DFT results

TiAl3, (111) film, about 11 Å thick, with Co for the outermost Al by DFT (PBEsol) → average nearest-neighbour interatomic distance 2.499 Å, vertical height h between the lowest and highest atoms 8.960 Å, distance from a substituted site to the nearest host atom in the film 2.345 Å
monoclinic BaSF (100) surface [C2/m], 11.7 Å thick by HSE06 hybrid DFT → average nearest-neighbour interatomic distance 2.395 Å, slab thickness d between the centres of the outermost atoms 10.61 Å, shortest nearest-neighbor distance 2.084 Å
hexagonal Ga2Ni3Sc (10-10) surface [P6_3/mmc], 3.5 Å thick by r2SCAN meta-GGA → average nearest-neighbour interatomic distance 2.390 Å, slab thickness d between the centres of the outermost atoms 2.444 Å, shortest nearest-neighbor distance 2.305 Å
ScOCl [Pmmn], sheet, 3 layers by HSE06+D3 → average nearest-neighbour interatomic distance 2.218 Å, vertical height h between the lowest and highest atoms 22.26 Å, mean layer spacing 8.372 Å
NbSiSb [P4/nmm], (101) surface, 13.3 Å film by r2SCAN meta-GGA → average nearest-neighbour interatomic distance 2.682 Å, slab thickness d between the centres of the outermost atoms 12.61 Å, shortest nearest-neighbor distance 2.490 Å
tetragonal Ni2PtCo3Fe4 (110) surface [P4mm], 6.0 Å thick by DFT (PBEsol) → average nearest-neighbour interatomic distance 2.380 Å, slab thickness d between the centres of the outermost atoms 4.126 Å, shortest nearest-neighbor distance 2.312 Å
monoclinic ordered PbSe0.5Te0.5 (110) surface [P2/m], 7.7 Å thick by HSE06 hybrid DFT → average nearest-neighbour interatomic distance 2.880 Å, slab thickness d between the centres of the outermost atoms 7.089 Å, shortest nearest-neighbor distance 2.784 Å
orthorhombic NiPt5Ge3 (010) surface [Amm2], 17.3 Å thick by r2SCAN meta-GGA → average nearest-neighbour interatomic distance 2.441 Å, slab thickness d between the centres of the outermost atoms 15.38 Å, shortest nearest-neighbor distance 2.334 Å
Mg2Sc6N [Fm-3m], (111) surface, 10.4 Å film by r2SCAN meta-GGA → average nearest-neighbour interatomic distance 2.426 Å, slab thickness d between the centres of the outermost atoms 7.891 Å, shortest nearest-neighbor distance 2.180 Å
monoclinic AuCsSe2S (001) surface [C2/c], 14.1 Å thick by HSE06 hybrid DFT → average nearest-neighbour interatomic distance 2.545 Å, slab thickness d between the centres of the outermost atoms 13.70 Å, shortest nearest-neighbor distance 2.221 Å
hexagonal ordered ScTe0.5Se0.5 (11-20) surface [P-6m2], 5.8 Å thick by r2SCAN meta-GGA → average nearest-neighbour interatomic distance 2.716 Å, slab thickness d between the centres of the outermost atoms 4.472 Å, shortest nearest-neighbor distance 2.640 Å
trigonal Cu3YP2 (11-20) surface [P-3m1], 3.9 Å thick by r2SCAN meta-GGA → average nearest-neighbour interatomic distance 2.435 Å, slab thickness d between the centres of the outermost atoms 2.594 Å, shortest nearest-neighbor distance 2.342 Å